Simulation summary

HSE06 + Boltzmann transport with a constant mean free path gives SrAu₂ (Imma, No. 74) (structure optimized with r2SCAN, axes chosen so that c > b > a) (remark: not checked against measurements) a transverse ordinary magnetoresistance Δρ/ρ0 (three-axis mean, B × mean free path = 100 T·nm) of 2.2 %, a transverse ordinary magnetoresistance Δρ/ρ0 (three-axis mean, B × mean free path = 1000 T·nm) of 49 %, a longitudinal orbital magnetoresistance Δρ/ρ at Bℓ = 100 T nm, averaged over three axes of 0.99 % and a longitudinal orbital magnetoresistance Δρ/ρ at Bℓ = 1000 T nm, averaged over three axes of 16 %.